Calculated properties

A15 Nb3Si (Pm-3n), +1.6% strain applied along the [001] axis by sX-LDA → electronic DOS in a window of about ±0.2 eV centered on the Fermi energy 0.986 states/eV per atom
NbSn2Se2S4 (C2/m), (001) in-plane biaxial strain of +1.5% by TM → electronic DOS in a window of about ±0.2 eV centered on the Fermi energy 0.274 states/eV per atom